Calculated properties

Formula	Case	Theory	Remark	Average Si–Ga bond length (4 bonds of the defect Si, 64-site supercell, single k-point) [angstrom]
ZB GaAs	($\mathrm{Ga_{As}}$–$\mathrm{Si_{As}}$) defect complex, q = -1, point group Cs	RPBE at r2SCAN's lattice	the structure may be metastable in r2SCAN	2.405